Formula & Space group & Functional & Result \\
\hline
Rh3Pt12Zn & P4/mmm & DFT-r2SCAN & rhodium 4d density of states at the Fermi energy per eV per rhodium atom 1.76; platinum 5d density of states at the Fermi energy per eV per platinum atom 1.10; zinc 3d density of states at the Fermi energy per eV per zinc atom 0.010 \\
Sc6Ni5Ir & Cmmm & DFT-r2SCAN & scandium 3d density of states at the Fermi energy per eV per scandium atom 0.48; nickel 3d density of states at the Fermi energy per eV per nickel atom 0.50; iridium 5d density of states at the Fermi energy per eV per iridium atom 0.34 \\